* MoRu3 (P6_3/mmc, #194): PBE cell volume per atom 14.2 Å³/atom
* Cu2ZnSnSe4 (I-42m), -0.8% biaxial strain in the (110) plane: PBEsol lattice strain perpendicular to the (110) planes 0.734 %